First-principles data

## wurtzite CdSe (P63mc), under uniaxial strain of -1% in the [0001] direction
PBE results
energy difference ΔE with respect to the unstrained lattice: 0.518 meV/atom
uniaxial normal stress (compression negative): -0.536 GPa

## OZn (P42/mnm), +2% uniaxial deformation along [001], cell otherwise fixed
PBE results
energy difference ΔE with respect to the unstrained lattice: 3.305 meV/atom
uniaxial normal stress (compression negative): 4.141 GPa

## In2GaAlO6 (P-6m2), +1% uniaxial strain along [0001]
PBE results
energy difference ΔE with respect to the unstrained lattice: 0.633 meV/atom
uniaxial normal stress (compression negative): 2.017 GPa

## AlGaNP (P3m1), under uniaxial strain of +1.2% in the [11-20] direction
LDA results
energy difference ΔE with respect to the unstrained lattice: 0.937 meV/atom
uniaxial normal stress (compression negative): 1.625 GPa

## ordered AlAs0.75Sb0.25 (R3m), (0001) in-plane biaxial strain of +2%, no out-of-plane cell relaxation
PBE+D3(BJ) results
energy difference ΔE with respect to the unstrained lattice: 9.546 meV/atom
⟨σ∥⟩ (tension positive): 2.993 GPa

## ordered In0.75Ga0.25As (R3m), under uniaxial strain of +2.4% in the [0001] direction
PBE results
energy difference ΔE with respect to the unstrained lattice: 4.371 meV/atom
uniaxial normal stress (compression negative): 2.061 GPa

## TiNbO4 (Cmmm), +3% biaxial strain in the (001) plane, other dimensions held
SevenNet-0 (machine-learned potential) results
energy difference ΔE with respect to the unstrained lattice: 26.77 meV/atom
⟨σ∥⟩ (tension positive): 11.23 GPa

## AlSb2Tl (P-4m2), +3% [100]/[001] shear strain
LDA results
energy difference ΔE with respect to the unstrained lattice: 2.492 meV/atom
τ: 0.829 GPa

## AlRu5Ta2Ti2 (Amm2), under uniaxial strain of +2% in the [001] direction
PBEsol results
energy difference ΔE with respect to the unstrained lattice: 4.953 meV/atom
uniaxial normal stress (compression negative): 5.588 GPa

## ordered Sn0.5Ge0.5Se0.25Te0.75 (Cm), under uniaxial strain of -1.6% in the [001] direction
PET-OMat-S (machine-learned potential) results
energy difference ΔE with respect to the unstrained lattice: 0.696 meV/atom
uniaxial normal stress (compression negative): -0.470 GPa

## cubic BaO3Zr (Pm-3m), +2.25% [001]/[110] shear strain
PBEsol results
energy difference ΔE with respect to the unstrained lattice: 2.000 meV/atom
τ: 1.946 GPa

## ordered ZrGe0.5Si0.5O4 (I-4), (100) in-plane biaxial strain of +2%
rigid-ion Morse (force field) results
energy difference ΔE with respect to the unstrained lattice: 10.45 meV/atom
⟨σ∥⟩ (tension positive): 7.672 GPa

## h-BN, under uniaxial strain of -1.5% in the [0001] direction
LDA results
energy difference ΔE with respect to the unstrained lattice: 0.284 meV/atom
uniaxial normal stress (compression negative): -0.785 GPa

## HfO5Sc2 (Cmc21), under uniaxial strain of -1.2% in the [100] direction
PBEsol results
energy difference ΔE with respect to the unstrained lattice: 1.300 meV/atom
uniaxial normal stress (compression negative): -2.448 GPa

## ordered HfSe1.5S0.5, two-dimensional crystal, uniaxial strain εxx = -1.6%, x ∥ shortest lattice vector
PET-OMAD-S (machine-learned potential) results
energy difference ΔE with respect to the unstrained lattice: 1.913 meV/atom
2D uniaxial stress σ (positive in tension): -0.998 N/m

## Ag2Cu7NiPt2 (Pmmm), (001) in-plane biaxial strain of -3.6%, no out-of-plane cell relaxation
EAM (force field) results
energy difference ΔE with respect to the unstrained lattice: 28.90 meV/atom
⟨σ∥⟩ (tension positive): -11.37 GPa

## cubic O3W, (001) in-plane biaxial strain of +2%
PET-OMAD-S (machine-learned potential) results
energy difference ΔE with respect to the unstrained lattice: 20.89 meV/atom
⟨σ∥⟩ (tension positive): 11.52 GPa

## Mo2SSe2Te (P3m1), -2.25% uniaxial strain along [0001], other dimensions held
MACE-MPA-0+D3(BJ) (machine-learned potential) results
energy difference ΔE with respect to the unstrained lattice: 2.041 meV/atom
uniaxial normal stress (compression negative): -1.510 GPa

## CaF2Na2O (P4/mmm), +1% uniaxial deformation along [001], cell otherwise fixed
revPBE+D3(BJ) results
energy difference ΔE with respect to the unstrained lattice: 0.776 meV/atom
uniaxial normal stress (compression negative): 1.424 GPa

## ordered In0.5Al0.5P0.5As0.5 (P3m1), (0001) in-plane biaxial strain of -2.4%
PET-OMAD-S (machine-learned potential) results
energy difference ΔE with respect to the unstrained lattice: 12.33 meV/atom
⟨σ∥⟩ (tension positive): -3.484 GPa

## Al2CoRu (I4/mmm), under uniaxial strain of +1% in the [100] direction
MACE-MPA-0 (machine-learned potential) results
energy difference ΔE with respect to the unstrained lattice: 1.169 meV/atom
uniaxial normal stress (compression negative): 2.962 GPa

## LaBiIn2O6 (P-3m1), -2.4% biaxial strain in the (0001) plane
PET-OMat-S (machine-learned potential) results
energy difference ΔE with respect to the unstrained lattice: 10.57 meV/atom
⟨σ∥⟩ (tension positive): -4.638 GPa

## O6PbSrTi2 (Fm-3m), under uniaxial strain of +2% in the [001] direction
PBEsol results
energy difference ΔE with respect to the unstrained lattice: 3.629 meV/atom
uniaxial normal stress (compression negative): 4.944 GPa

## WC-type NNb, under uniaxial strain of -1% in the [0001] direction
PET-MAD-S 1.6 (machine-learned potential) results
energy difference ΔE with respect to the unstrained lattice: 1.985 meV/atom
uniaxial normal stress (compression negative): -5.800 GPa

## N2OSi2 (Cmc21), (001) in-plane biaxial strain of +2%
SevenNet-l3i5+D3(BJ) (machine-learned potential) results
energy difference ΔE with respect to the unstrained lattice: 9.440 meV/atom
⟨σ∥⟩ (tension positive): 6.421 GPa

## ordered Al0.5Ga0.5N (P4/mmm), under uniaxial strain of -0.5% in the [110] direction
PBEsol results
energy difference ΔE with respect to the unstrained lattice: 0.216 meV/atom
uniaxial normal stress (compression negative): -1.489 GPa

## AsBi4BrO4 (C2/m), under uniaxial strain of -3% in the [100] direction
PBE results
energy difference ΔE with respect to the unstrained lattice: 5.158 meV/atom
uniaxial normal stress (compression negative): -2.680 GPa

## Nb2O8TiV (Cm), (001) in-plane biaxial strain of -2.4%, no out-of-plane cell relaxation
MACE-MPA-0 (machine-learned potential) results
energy difference ΔE with respect to the unstrained lattice: 16.67 meV/atom
⟨σ∥⟩ (tension positive): -8.771 GPa

## GeSe, two-dimensional crystal, under an in-plane biaxial strain of +1.5%
LDA results
energy difference ΔE with respect to the unstrained lattice: 3.893 meV/atom
mean in-plane 2D stress (positive = tensile): 1.032 N/m

## Co2Fe2Ni3Pt (Pmm2), under uniaxial strain of -2.4% in the [100] direction
SevenNet-0 (machine-learned potential) results
energy difference ΔE with respect to the unstrained lattice: 1.244 meV/atom
uniaxial normal stress (compression negative): -1.369 GPa

## ClCs (Pm-3m), (110) in-plane biaxial strain of -4.5%, no out-of-plane cell relaxation
LDA results
energy difference ΔE with respect to the unstrained lattice: 29.70 meV/atom
⟨σ∥⟩ (tension positive): -3.750 GPa

## Cu2InAlO4 (C2/m), +1% uniaxial strain along [100], other dimensions held
SevenNet-0+D3(BJ) (machine-learned potential) results
energy difference ΔE with respect to the unstrained lattice: 1.466 meV/atom
uniaxial normal stress (compression negative): 3.896 GPa